First-principles data

Ti2NbSb [No. 123] by PET-OMat-S (machine-learned potential) -> elastic constant C44 55.40 GPa, Poisson's ratio from the Hill-averaged bulk and shear moduli 0.306, longitudinal sound velocity v_l (polycrystalline) 5.303 km/s, v_t (polycrystal) 2.806 km/s, θ_D^el 354.4 K